transition-state theory on r2SCAN+rVV10 run on bare Cu(111) surface, reaction Hf(NO3)4 → HfN4O12* (with its ring open) at a full inhibitor layer of butanethiol (bound by BuSH → C4H9S* + ½ H2; 6.1 per nm²), surface cell area 1.48 nm², p = 10 Pa (remark: not checked against measurements; a higher saddle may lie on the way; a product has no bond to the surface, and might desorb; a surface atom is drawn up, over an unknown barrier; an unconfirmed saddle; with estimated vibrations) finished: log10 of the net turnover frequency in s⁻¹ at 150 °C, neglecting competing reactions = -27.0, log10 of the net turnover frequency in s⁻¹ at 250 °C, neglecting competing reactions = -22.1, log10 of the net turnover frequency in s⁻¹ at 350 °C, neglecting competing reactions = -18.7
DFT-HSE06 run on monoclinic Hf0.5Zr0.5O2 (P21/c) alloyed with Ge at 9.38% of the metal sites, zero pressure, one Zr15Hf14Ge3O64 SQS (remark: not checked against measurements) finished: theoretical bandgap (counting any defect levels) = 5.45 eV
RPBE//rev-vdW-DF2 run on adsorbed CoO on Co(0001) (remark: the same calculation in rev-vdW-DF2 missed its lab check on binding energies) finished: harmonic ΔG_ads at 200 °C, 10 Pa = -2.24 eV, harmonic ΔG_ads at 300 °C, 10 Pa = -1.98 eV, harmonic ΔG_ads at 400 °C, 10 Pa = -1.72 eV
DFT-r2SCAN run on amorphous InGaZnO4, 12 O atoms (those within 4 Å of the defect) at an O vacancy (charge +2; the missing O was bonded to 3 In and 1 Ga; nearest metals Ga at 2.1 Å, In at 2.3 Å, In at 2.4 Å, In at 2.5 Å and Zn at 3.1 Å) (remark: not checked against measurements; a learned potential made the glass; includes a lasting rearrangement of the glass; without the cell's charged background, about 0.2 eV higher per unit of positive charge) finished: mean O 1s binding energy shift in the initial-state approximation, relative to the same atoms without the defect = 0.27 eV